Simulation summary

[r2SCAN+rVV10] polar tetragonal (P4mm) BaTiO₃(001) slab between the (001) faces of two short-circuited platinum electrodes, 17 cation planes, TiO₂ termination, platinum (fcc) strained to fit the film, abrupt single-domain model, hafnium replacing every outermost cation at the top interface, P directed toward the top, counting planes from the interface P points away from (remark: not checked against measurements): out-of-plane polar cation-anion offset in cation plane 1 = 0.06 Å, out-of-plane polar cation-anion offset in cation plane 2 = 0.14 Å, out-of-plane polar cation-anion offset in cation plane 3 = 0.15 Å, out-of-plane polar cation-anion offset in cation plane 4 = 0.13 Å, out-of-plane polar cation-anion offset in cation plane 5 = 0.15 Å, out-of-plane polar cation-anion offset in cation plane 6 = 0.13 Å